- 1L SnS in contact with Rh (110): r2SCAN+rVV10 with HSE06 band edges (remark: the sheet didn't stay whole; this method failed a lab check: a barrier's change between two contacts, against spectra) electron barrier 0.751 eV, hole barrier 1.387 eV
- YB2 deposited on InAlP2 (001): r2SCAN with HSE06 band edges (remark: this method failed its lab check) electron barrier 1.19 eV, hole barrier 1.04 eV